Computed values

NaAgCuF4 (space group Pc), +2.25% shear strain between [010] and [001]; PBEsol+U; largest local magnetic moment (spin contribution): 0.745 Bohr magnetons